Calculated properties

[SCAN] MnTiF6 (manganese(II) hexafluorotitanate) [R-3] (remark: doubtful): m_h* (harmonic average over directions) = 1.930 m0
[SCAN+rVV10] Be2Si2P3Sb [C2]: m_h* (harmonic average over directions) = 0.296 m0
[LMBJ] Ag2HgGeSSe3 [Cm] (remark: doubtful): m_h* (harmonic average over directions) = 0.387 m0
[DFT (r2SCAN)] CsLaSi2O6 [P4/mmm] (remark: doubtful): m_h* (harmonic average over directions) = 0.950 m0
[MS0] In2AlB2N5 [R3m] (remark: doubtful): m_h* (harmonic average over directions) = 0.537 m0
[DFT (r2SCAN)] α-zinc pyrovanadate: m_h* (harmonic average over directions) = 2.102 m0
[DFT-PBEsol] In2AlSb3 [Cm] (remark: doubtful: the gap is so narrow that the bands may be inverted): m_h* (harmonic average over directions) = 0.052 m0
[HSE06+D3] C6H14N4O6 [P21/c], +4.5% biaxial strain in the (100) plane, other dimensions held (remark: doubtful): m_h* (harmonic average over directions) = 8.732 m0
[DFT (r2SCAN)] Cs2Hg2Br2I3Cl [Pm], +1.6% [001] uniaxial strain (remark: doubtful: the cell may not be fully relaxed): m_h* (harmonic average over directions) = 1.936 m0
[DFT-PBEsol] CaAu2SiS4 [I222] (remark: doubtful: it relaxed to a cell whose proportions differ from the given one's by over 8%): m_h* (harmonic average over directions) = 0.450 m0
[DFT (r2SCAN)] Sc3Ga2N5 [I-4m2], ε_biax = -3.6% in the (001) plane: m_h* (harmonic average over directions) = 0.898 m0, total energy per atom referenced to zero strain = 22.41 meV atom⁻¹, ⟨σ_∥⟩ (tension positive) = -7.796 GPa
[DFT-PBEsol] Ba2BiAsO6 [R-3], at the lattice parameters of Ba2BiSbO6 (remark: doubtful): m_h* (harmonic average over directions) = 1.022 m0
[HLE17] PbSrInSbO6 [F-43m], at the lattice parameters of PbSrBiSbO6 (remark: doubtful): m_h* (harmonic average over directions) = 1.658 m0
[r²SCAN+D3(BJ)-ATM] C4H10N4Se2 [P21/c]: m_h* (harmonic average over directions) = 1.398 m0
[AM05] hexagonal lithium peroxide, +1.5% [1-100] uniaxial strain (remark: doubtful): m_h* (harmonic average over directions) = 2.395 m0
[rVV10] C6H4ClN3 [Fdd2]: m_h* (harmonic average over directions) = 3.830 m0
[PBEsol+D3] carbon dioxide-III [Cmce], under an applied pressure of 4 GPa: m_h* (harmonic average over directions) = 2.086 m0
[DFT (LDA)] MgLi2SiS4 [I-42m]: m_h* (harmonic average over directions) = 1.418 m0, modulus of rigidity (Hill average) = 18.27 GPa, VRH-averaged elastic modulus E = 48.73 GPa, elastic constant C11 = 71.89 GPa, elastic constant C12 = 48.44 GPa
[mTASK] GaAl4As5 [I-4m2]: m_h* (harmonic average over directions) = 0.283 m0
[r²SCAN+D3(BJ)] CSe2 (carbon diselenide) [P42/mnm], under an applied pressure of 3 GPa (remark: doubtful): m_h* (harmonic average over directions) = 0.539 m0
[PBEsol+D3] In3Ga2AlP6 [Pm], +2.25% shear, axes [010] and [100]: m_h* (harmonic average over directions) = 0.212 m0
[DFT (r2SCAN)] Ba4SSe3 [Cmmm]: m_h* (harmonic average over directions) = 0.552 m0, modulus of rigidity (Hill average) = 23.61 GPa, VRH-averaged elastic modulus E = 59.24 GPa, Hill-averaged Poisson ratio = 0.255, polycrystalline longitudinal sound velocity = 3.886 km/s
[DFT (LDA)] C2N4O4Se3 [C2/c]: m_h* (harmonic average over directions) = 2.923 m0
[DFT-PBEsol] Tl4MnSnF12 [R-3m], +0.5% biaxial strain in the (0001) plane: m_h* (harmonic average over directions) = 2.473 m0, maximum local spin moment = 2.679 μB, total energy per atom referenced to zero strain = -0.054 meV atom⁻¹, ⟨σ_∥⟩ (tension positive) = 0.135 GPa
[BEEF-vdW] BeCu2SiTeSe3 [P1]: m_h* (harmonic average over directions) = 0.291 m0
[BEEF-vdW] MgCd2SSe2 [P3m1] (remark: doubtful: the gap is so narrow that the bands may be inverted): m_h* (harmonic average over directions) = 0.593 m0
[DFT (LDA)] Cs2PbCl2At2 [I4/mmm]: m_h* (harmonic average over directions) = 0.785 m0
[DFT-PBEsol] Zn3CdGa2N2O4 [P1], -1.5% [100] uniaxial strain: m_h* (harmonic average over directions) = 0.411 m0, total energy per atom referenced to zero strain = 1.751 meV atom⁻¹, longitudinal stress in uniaxial tension (+) or compression (−) = -2.879 GPa
[DFT-PBEsol] ScInS3 [P2/m]: m_h* (harmonic average over directions) = 0.898 m0
[DFT-PBEsol] NaN3 [R-3m]: m_h* (harmonic average over directions) = 2.232 m0
[DFT (r2SCAN)] Ag2ZnGeSSe3 [Cm]: m_h* (harmonic average over directions) = 0.192 m0
[rev-vdW-DF2] Sn2O3H2 [R-3] (remark: doubtful: two programs disagree under rev-vdW-DF2): m_h* (harmonic average over directions) = 1.534 m0